sodium molybdenum bromide (Na₂MoBr₆) [R-3] (-1.5% [11-20] uniaxial strain) was studied in HSE06 (remark: doubtful), where its theoretical bandgap equals 1.1 eV.